When tetragonal Ta2RuPt [I4/mmm] is calculated with MACE-MPA-0 (machine-learned potential), the compression modulus is 249 GPa.

We ran MACE-MPA-0+D3(BJ) (machine-learned potential) on rhombohedral Cd3PbTa4O14 [R-3m] and found that its compression modulus is 165 GPa.

When orthorhombic MgPt4NiPd3 [Fmm2] is calculated with PBEsol, the compression modulus is 210 GPa.

We ran PBEsol on Ti2VSi2Ge [Cmmm] and found that its compression modulus is 148 GPa.

We ran MACE-MPA-0 (machine-learned potential) on orthorhombic Na3H2I [Immm] and found that its compression modulus is 14 GPa.

When hexagonal Ti3Co2Cu3 [P-62m] is calculated with EAM (force field), the compression modulus is 100 GPa.

When Zn4SeS2Te [I-4] is calculated with PBEsol, the compression modulus is 68 GPa.

When monoclinic V5Pd7 [C2/m] is calculated with PET-OMat-S (machine-learned potential), the compression modulus is 173 GPa.